With vdW-DF3-opt1, we obtain for Ag2Zn2Sn (P4/mbm) a computed bandgap of 0.0 eV.
Calculations on InSnBr3 (R3c) with HISS yield a computed bandgap of 2.3 eV.
Calculations on the (11-20) surface of Nb4AgSnC2 (P-6m2) (4.8 Å film) with DFT-PBEsol yield a computed bandgap of 0.0 eV.
Calculations on Mo5WSi2 (P-4m2) with DFT (r2SCAN) yield a computed bandgap of 0.0 eV.
When GaAs0.6Sb0.4 (alloy, F-43m) is measured, the band gap is 0.95 eV (298 K, E0 transition; flash-evaporated films and bulk samples, optical measurement). Calculations on Ga5As3Sb2 (I-4m2) with DFT (r2SCAN) yield a computed bandgap of 0.4 eV.
Calculations on Mg4Ag3Al (P4/mmm) with AM05 yield a computed bandgap of 0.0 eV.
With vdW-DF2, we obtain for LaAuGa2 (Cmcm) a computed bandgap of 0.0 eV.
With hybrid DFT (HSE06), we obtain for PbS2 (Pnnm) a computed bandgap of 1.2 eV.